Computed values

Calculations on monoclinic TaNb2Co8Al (space group Cm, no. 8) with GGA-PBE yield an average distance from Ta to its 12 nearest neighbors of 2.620 angstrom and an average distance from Nb to its 12 nearest neighbors of 2.612 angstrom.